{"formula": "Sc₂Ta₃Ge₄ (100) surface", "sg": "P2₁/c", "xc": "r2SCAN", "remark": "on (100), with the saddle 1.11 eV below the gas", "activation barrier Ea for dissociative adsorption of H₂O(g) calculated with the r2SCAN functional [eV]": 0.00}